Calculated properties

Calculations on CHF$_{2}$(ads) → CF$_{2}$(ads) + H(ads) on the Rh(100) surface with non-spin-polarized r2SCAN+rVV10//rev-vdW-DF2 in VASP (remark: the same calculation in rev-vdW-DF2 missed its lab check; these minima needn't be the lowest) yield an activation barrier of the forward step, referenced to the local minimum just before the saddle point of 0.124 eV and a reverse reaction barrier, E$_{b}$,rev, from the minimum reached by downhill relaxation from the TS to the product side of 0.875 eV.